First-principles data

formula	symmetry	system	functional	relative energy ΔE$_{LDA}$ with respect to the trial's reported lower-energy structure [meV per atom]
RbBiO$_3$	Pm$\bar{3}$m	compare: structure	LDA against the same structure relaxed again	64